Simulation summary

Calculations on Cr3In in Pm-3n, #223 with BEEF-vdW (remark: without LO-TO splitting) yield a highest-frequency Γ mode without LO–TO splitting of 280 1/cm.
Calculations on Hf3RuRh2 in P4/mmm with r²SCAN+rVV10 yield a density of states N(E) averaged over approximately E_F ± 0.2 eV of 0.691 states/eV per atom.
With DFT-PBEsol, we obtain for Ba4W2SO7 in C2/m, #12 a lowest zone-centre optic mode frequency (negative when imaginary) of 78.81 1/cm.
Calculations on In4SeS in Amm2, #38 ((001) plane strained biaxially by +1.5%) with DFT-r2SCAN yield a longest In bond length in the first coordination shell of 3.194 Å and a strain perpendicular to the (001) plane of -1.020 %.